perovskite BaZrO3 with 2 N substituting for O and 1 O vacancy per 8 formula units, configuration: lowest-energy found, stress: none, space group: Pm
functional: r2SCAN+rVV10
remark: not checked against measurements
fractional contribution of nitrogen to the conduction band edge: 0.10